Crystal & Case & Theory & Remark & Result \\
\hline
amorphous In-Ga-Zn-O (In:Ga:Zn = 1:2:1) & Ga atom (bonded to 4 O; 2.75 Å from the defect) at interstitial H (charge -1; as H on metal; nearest metals Ga at 1.6 Å, Zn at 2.6 Å, Ga at 2.8 Å, Zn at 2.9 Å and In at 3.0 Å) & LAK on r2SCAN geometries & such values missed their lab check; a learned potential made the glass; usually not the lowest form at this charge; includes a lasting rearrangement of the glass; the sign means little, as η is near 1 & C_Q(⁷¹Ga) 19.4 MHz \\
Ga$_2$O$_3$ in the amorphous state & Ga atom (bonded to 5 O at 1.89 to 2.07 Å), defect-free, quenched sample 7 & r2SCAN & such values missed their lab check; a learned potential made the glass & C_Q(⁷¹Ga) -17.0 MHz; electric field gradient asymmetry parameter 0.59 \\
amorphous In-Ga-Zn-O (In:Ga:Zn = 2:3:1) & Ga atom (bonded to 4 O; to 5 O without the defect; 2.49 Å from the defect) at an O vacancy holding two H (charge 0; as two H on metals; the missing O was bonded to 2 In and 2 Ga; nearest metals Ga at 2.2 Å, In at 2.3 Å, In at 2.4 Å, Ga at 2.5 Å and In at 3.4 Å) & HSE06 on r2SCAN geometries & such values missed their lab check; a learned potential made the glass; the sign means little, as η is near 1 & C_Q(⁷¹Ga) -14.9 MHz \\
a-Ga-Zn-O (cation ratio Ga:Zn = 2:1) & Ga atom (with a share of the trapped electrons; neighbours O at 1.88, 1.94, 2.11 and 2.24 Å; nearest metal Ga at 2.46 Å; 1.87 Å from the defect) at an O vacancy (charge 0; the missing O was bonded to 3 Ga; nearest metals Ga at 1.5 Å, Ga at 1.9 Å, Ga at 2.2 Å, Ga at 3.1 Å and Zn at 3.4 Å) & HSE06 on r2SCAN geometries & such values missed their lab check; a learned potential made the glass; includes a lasting rearrangement of the glass & C_Q(⁷¹Ga) 24.0 MHz; electric field gradient asymmetry parameter 0.66 \\